At the DFT-HSE06 level, a nitrogen dangling bond with three Ga neighbours plus an added F atom, near the interface of Si3N4 grown on the polar faces of Al0.25Ga0.75N (d = 1.0 Å into Al0.25Ga0.75N, interface 2: N-polar Al0.25Ga0.75N(000-1)/Si3N4) (remark: one site in one model; the passivant doesn't stay bonded at the defect; the defect moves or rebonds away from this site; its depth differs with its charge; this method missed its lab check) shows an A_iso(14N) of the atom with the highest spin population, q = -1 of 40.9 MHz.